Calculated properties

GeSi5C6 [P31m, #157] / MS2 (remark: doubtful: it includes the strain energy of another functional's geometry) / ΔEf -0.17 eV/atom
Cu2HgGeSTe2Se [Cm, #8] / DFT-PBEsol / ΔEf -0.16 eV/atom
Zr2AlSiGe [Imm2, #44] / DFT (r2SCAN) / ΔEf -0.75 eV/atom
OsNi5 [Cmmm, #65] / DFT (LDA) (remark: doubtful: it includes the strain energy of another functional's geometry) / ΔEf 0.08 eV/atom
Mg2AuAlTe4 [I-42m, #121] / DFT (r2SCAN) / ΔEf -0.69 eV/atom
Cu2Ga2S3Te [P3m1, #156] / LAK (remark: doubtful: it includes the strain energy of another functional's geometry) / ΔEf -0.32 eV/atom
Ag2Cu3Al2 [C2/m, #12] / BEEF-vdW / ΔEf -0.08 eV/atom
YSeF [P4/nmm, #129] / SevenNet-l3i5 (machine-learned potential) / ΔEf -2.87 eV/atom